First-principles data

Formula  Symmetry  Method  Result
BiMoTi4  C2/m, No. 12  r2SCAN  nearest neighbours (Ti–Ti) 2.75 Å; nearest neighbours (Ti–Mo) 2.76 Å; nearest neighbours (Ti–Bi) 2.89 Å
NiInTe2  I-42d  r2SCAN+rVV10  nearest neighbours (Ni–Te) 2.48 Å; nearest neighbours (In–Te) 2.84 Å
PaSc3Na3Se8  R-3m, No. 166  r2SCAN+rVV10  nearest neighbours (Sc–Se) 2.72 Å; nearest neighbours (Pa–Se) 2.84 Å; nearest neighbours (Na–Se) 2.98 Å
CsH2ClF8  P-1, No. 2  r2SCAN  nearest neighbours (H–F) 0.94 Å; nearest neighbours (Cl–F) 1.77 Å; nearest neighbours (Cs–F) 3.05 Å
ordered CaSe0.25S0.75  P2/c, No. 13  r2SCAN  nearest neighbours (Ca–S) 2.83 Å; nearest neighbours (Ca–Se) 2.91 Å
Cu3NiBa2Si2  P3m1, No. 156  r2SCAN  nearest neighbours (Ni–Si) 2.39 Å; nearest neighbours (Cu–Si) 2.40 Å; nearest neighbours (Ba–Ni) 3.08 Å; nearest neighbours (Ba–Cu) 3.11 Å
Fr3(NH3)4F3  I-43d  r2SCAN  nearest neighbours (N–H) 1.02 Å; nearest neighbours (H–F) 1.96 Å; nearest neighbours (Fr–F) 3.20 Å
Cr4NbSc  F-43m, No. 216  r2SCAN  nearest neighbours (Cr–Cr) 2.51 Å; nearest neighbours (Nb–Cr) 2.94 Å; nearest neighbours (Sc–Cr) 2.94 Å
C13H14CuN4O2S  P-1  r2SCAN+rVV10  nearest neighbours (C–C) 1.38 Å; nearest neighbours (C–S) 1.76 Å; nearest neighbours (Cu–N) 1.89 Å
C14H9Cl3N2OS  P-1, No. 2  r2SCAN+rVV10  nearest neighbours (C–Cl) 1.73 Å
GaNi12Si3  P4/mmm, No. 123  r2SCAN  nearest neighbours (Ni–Si) 2.42 Å; nearest neighbours (Ni–Ni) 2.44 Å; nearest neighbours (Ni–Ga) 2.46 Å
Cu3Nb3C  Fd-3m, No. 227  r2SCAN  nearest neighbours (Nb–C) 2.15 Å; nearest neighbours (Cu–Cu) 2.48 Å
Ga4Pd3NiCa2  P-4m2, No. 115  r2SCAN  nearest neighbours (Ni–Ga) 2.45 Å; nearest neighbours (Pd–Ga) 2.45 Å; nearest neighbours (Ca–Pd) 3.17 Å
V2RbCs3O7  C2/m, No. 12  r2SCAN  nearest neighbours (V–O) 1.68 Å; nearest neighbours (Rb–O) 2.81 Å; nearest neighbours (Cs–O) 3.07 Å
C13H13ClFNO6  P21  r2SCAN+rVV10  nearest neighbours (C–H) 1.08 Å; nearest neighbours (C–O) 1.21 Å; nearest neighbours (O–N) 1.22 Å; nearest neighbours (C–F) 1.38 Å; nearest neighbours (C–C) 1.39 Å; nearest neighbours (C–Cl) 1.74 Å
Pt12CoFe6  R-3, No. 148  r2SCAN  nearest neighbours (Fe–Pt) 2.64 Å; nearest neighbours (Co–Pt) 2.76 Å
AlMo5  C2/m, No. 12  r2SCAN  nearest neighbours (Mo–Mo) 2.67 Å; nearest neighbours (Mo–Al) 2.74 Å
Er3O2F5  Pnma  r2SCAN  nearest neighbours (Er–O) 2.17 Å; nearest neighbours (Er–F) 2.18 Å
PbPo  Fm-3m, No. 225  r2SCAN+rVV10  nearest neighbours (Pb–Po) 3.31 Å
Sn3InNi  C2/m, No. 12  r2SCAN  nearest neighbours (Ni–Sn) 2.59 Å; nearest neighbours (Ni–In) 2.63 Å
BiLi4Rb2Sb  Pmm2, No. 25  r2SCAN+rVV10  nearest neighbours (Li–Li) 2.78 Å; nearest neighbours (Li–Sb) 2.79 Å; nearest neighbours (Li–Bi) 2.85 Å; nearest neighbours (Rb–Li) 3.54 Å
Al5InCa3Ba2  P-6m2, No. 187  r2SCAN  nearest neighbours (Al–Al) 2.70 Å; nearest neighbours (Ca–Al) 3.31 Å; nearest neighbours (Ca–In) 3.33 Å; nearest neighbours (Ba–Al) 3.55 Å
Sn4PdCo2Se12  C2/m, No. 12  r2SCAN+rVV10  nearest neighbours (Co–Se) 2.31 Å; nearest neighbours (Pd–Se) 2.49 Å; nearest neighbours (Sn–Se) 2.54 Å
Co21Zr2B6  Fm-3m, No. 225  r2SCAN  nearest neighbours (Co–B) 2.09 Å; nearest neighbours (Co–Co) 2.34 Å; nearest neighbours (Zr–Co) 2.49 Å